[DFT (PBE)] Mn3RhN (space group Pm-3m) (remark: doubtful: it includes the strain energy of another functional's geometry): ΔHf = -0.1 eV/atom
[PET-OMAD-S (machine-learned potential)] Pt3TeSe3S2 (space group R3): ΔHf = -0.4 eV/atom